Simulation summary

According to SevenNet-0 (machine-learned potential), Al3YLa2O9 in Cmmm (+3.6% (001) biaxial strain) has a volume of 11.3 A^3/atom. According to LDA, B6AsSb5 in P3m1 has a formation energy from the elements of 0.35 eV per atom.